First-principles data

## K2MnAs2 (Ibam)
r2SCAN meta-GGA results
ΔEf: -0.53 eV/atom

## La16Pd15GeSb32 (No. 121)
r²SCAN+rVV10 results
mass density: 7.90 g/cm³
decomposition energy (negative if stable): 18 meV per atom
energy of cohesion: 4.53 eV/atom
total density of states (TDOS) at EF: 0.56 per eV per atom